{"compound": "hydroxylated (010) surface of β-Ga2O3 with terminal and bridging OH densities of 5.8 and 5.8 nm⁻², respectively", "system": "reaction O-H* + Zr(NMe2)4 → O-Zr(NMe2)3* + HNMe2 (first ligand exchange), A = 1.37 nm² per surface cell", "method": "RPBE//r2SCAN+rVV10", "remark": "r2SCAN+rVV10 missed its lab check on barriers; a barrierless path may exist; a surface atom is also pulled from its site; other bonds change too; the path ends above the lowest product, and the step's own rise may be far lower", "overall barrier (largest rise from any state to a later one, desorption included) [eV]": 1.02}
{"compound": "N3≡Ga• dangling bond near the SiO2/GaN polar-face interfaces", "system": "0.7 Å into the GaN from interface 1, the Ga face, (0001), of GaN against SiO2, total charge 0, reaction: among the atoms of Ga-F + H2O, a step that breaks Ga-O, Ga-F and O-H and forms Ga-O, Ga-O and F-H", "method": "RPBE", "remark": "one path at one site in one model; an end point may not be fully relaxed; may include a change elsewhere in the stack; the path dips below its end; not checked against measurements", "reaction energy (final less initial state) [eV]": 1.24}
{"compound": "CH2 adsorbed on Cl-precovered Rh(111) with 6.0 Cl atoms per nm²", "system": "in-plane cell area 1.01 nm²", "method": "rev-vdW-DF2", "net Bader charge on the adsorbate [e]": -0.15, "work function change on adsorption [eV]": -0.04, "highest harmonic wavenumber of the adsorbate [cm-1]": 3007}
{"compound": "H-terminated Si(110) (apart from the reaction site)", "system": "band of the Si-H stretch of SiH bonded to Ge and two Si (one mode per cell) beside the reacting site before the step AsH3(g) → AsH2* + H* (at two bonded surface atoms (bare Ge and bare Ge)), in-plane cell area of 1.3 nm²", "method": "rev-vdW-DF2", "remark": "not checked against measurements", "infrared intensity (per cell, field normal to the surface) [km/mol]": 5.8}
{"compound": "CH3OH* dissociation to CH3O* and H* on Ir(211) with 1.6 preadsorbed methylcyclopentadienyl groups per nm²", "system": "in-plane cell area 1.82 nm²", "method": "r2SCAN+rVV10//rev-vdW-DF2", "remark": "the same calculation in rev-vdW-DF2 missed its lab check on clean surfaces' barriers", "activation barrier from the adsorbed reactant [eV]": 0.50, "reverse activation barrier from the separately adsorbed products [eV]": 1.37}
{"compound": "O vacancy near the interface of nitrided SiO2 on 4H-SiC(11-20)", "system": "within a-SiO2, 4.6 Å beyond interface 1, first shell of 2 Si", "method": "HSE06", "remark": "one site in one model; a metastable level; this method missed its lab check", "transition level above valence band of 4H-SiC (+2/+1) [eV]": 1.21, "transition level below conduction band of 4H-SiC (+2/+1) [eV]": 1.93, "transition level above valence band of amorphous SiO2 (+2/+1) [eV]": 3.76, "transition level below conduction band of amorphous SiO2 (+2/+1) [eV]": 3.71}
{"compound": "Ge DB with Ge_2O backbonding near the HfO2/Ge(001) interface", "system": "0.4 Å into the Ge from interface 2, the lower (001) face of Ge against HfO2, total charge -1, reaction: Ge-H + H in a bond of the channel → bare Ge + H2", "method": "r²SCAN", "remark": "one path at one site in one model; the bonds that change differ from those named; may include a change elsewhere in the stack; an end point may not be fully relaxed; the path dips below its start; the reactants have a lower arrangement; the products have a lower arrangement; only H's modes are counted; not checked against measurements", "zero-point correction to the forward barrier (with hydrogen) [eV]": -0.104, "zero-point correction to the forward barrier (with deuterium) [eV]": -0.073, "zero-point correction to the reverse barrier (with hydrogen) [eV]": -0.101, "zero-point correction to the reverse barrier (with deuterium) [eV]": -0.071, "zero-point correction to the reaction energy (with hydrogen) [eV]": -0.003, "zero-point correction to the reaction energy (with deuterium) [eV]": -0.002}
{"compound": "rhombohedral AlLaO3", "space_group": "R-3c, No. 167", "system": "C_i defect, μ_i = μ_i(pure element) for every species", "method": "HSE06", "remark": "a lower state may be missing; not checked against measurements", "formation energy with Fermi level in mid gap [eV]": 6.63, "most stable charge with Fermi level in mid gap [e]": 2, "formation energy with Fermi level at valence band top (charge +4) [eV]": -4.08, "formation energy with Fermi level at valence band top (charge +2) [eV]": 1.15, "formation energy with Fermi level at valence band top (charge 0) [eV]": 7.49, "formation energy with Fermi level at valence band top (charge -1) [eV]": 11.15}